First-principles data

formula, space group, system, method, remark, result
TaSSe, "P3m1, no. 156", "V(Ta)^0 center (site 4 of 4), cell size N_atoms = 36", PBE+D3(BJ), -, mean outward relaxation of the nearest neighbours around the defect 0.491 Å; maximum host-atom displacement 1.453 Å
Ba2Ag2CS, "P-6m2, no. 187", "S(i)^0 center, vs. pure elements, 24 atoms/cell", PBE+D3, doubtful: it includes the strain energy of another functional's geometry, E_form 2.87 eV
TiTaSi4, Amm2, "(010) surface, 5.3 Å film", PET-OMat-S (machine-learned potential), -, γ_surf 1.92 J m⁻²
ordered Sc0.6In0.4N, "C2/m, no. 12", "V(N)^0 center (site 1 of 3), vs. pure elements, 30 atoms/cell", PET-OMat-S (machine-learned potential), -, E_form 2.48 eV
YSc7In4N12, "I4mm, no. 107", -, MACE-MPA-0+D3(BJ) (machine-learned potential), -, bulk modulus B 188 GPa
La2PtAu, "Amm2, no. 38", "Sr(La) center (next to 3 Au and 4 Pt), 8.33% Sr doping", DFT (PBEsol), -, a-axis lattice constant 4.654 Å; unit cell dimension b 3.979 Å; c-axis length 11.02 Å; mean distance between the dopant and its 7 nearest neighbours 3.190 Å; atomic volume change ΔΩ/Ω_0 0.495 %
AgTaO3, R-3c, "Mo substituting for Ta, 1 in 8", SCAN, doubtful, total magnetic moment per cell 0.333 Bohr magnetons; largest single-site spin moment (m_max) 0.282 Bohr magnetons
Mg3SSe2, "P3m1, no. 156", -, HSE06@PBE, -, theoretical electronic band gap 3.50 eV
W2MoS6, "Cm, no. 8", "two-dimensional crystal, 3-layer", PBE+D3(BJ), doubtful, ionization potential 5.23 eV
palladium ditelluride (PdTe2), "Pa-3, no. 205", "(111) slab, 11.4 Å slab", r2SCAN meta-GGA, -, avg. NN distance r_NN 2.687 Å; z_max − z_min of the slab's atomic positions 10.06 Å; shortest interatomic distance 2.644 Å
tantala (Ta2O5), -, "(010)-cut slab, thickness ≈ 13 Å, S substituted for the outermost O", DFT (PBE), -, electronic density of states near the Fermi level (within about 0.2 eV) 0.539 states/eV per atom
HfWTi2O8, "Cmm2, no. 35", -, DFT (PBEsol), -, electronic density of states near the Fermi level (within about 0.4 eV) 0.417 states/eV per atom; spin polarisation near the Fermi level 28.46 %
HfMoCN, "P3m1, no. 156", -, MACE-MPA-0 (machine-learned potential), -, arithmetic mean of the Voigt and Reuss shear moduli 94.60 GPa; Hill-averaged Young's modulus 253.0 GPa; elastic stiffness c11 432.0 GPa; elastic stiffness c12 162.8 GPa; elastic stiffness c13 142.2 GPa; elastic stiffness c33 585.9 GPa
ordered Ga0.5Al0.5As, "Pmn2_1, no. 31", -, r2SCAN meta-GGA, -, a-axis lattice constant 4.012 Å; unit cell dimension b 8.023 Å; c-axis length 5.673 Å
WC-type niobium mononitride, -, "O(i)^0 center, supercell of 36 atoms, under niobium-rich conditions", LAK, doubtful: it includes the strain energy of another functional's geometry, E_form 1.37 eV
SrCo2As2, "I4/mmm, no. 139", "Si(As) center, 25% Si doping", WC, -, electronic density of states near the Fermi level (within about 0.4 eV) 0.693 states/eV per atom; spin polarisation near the Fermi level 11.28 %; total magnetic moment per cell 2.22 Bohr magnetons; largest single-site spin moment (m_max) 0.547 Bohr magnetons